We ran AM05 on a neutral N vacancy (VN) (site 3 of 4) in ordered In$_{0.25}$Ga$_{0.25}$Al$_{0.5}$N (space group Pm, monoclinic) (periodic cell with 32 atoms) (remark: doubtful: the moment doesn't fit the electron count, so bands are partly filled on this k-mesh) and found that its net μ$_{spin}$ per cell is 0.690 μ_B and its maximum atom-resolved spin moment is 0.159 μ_B.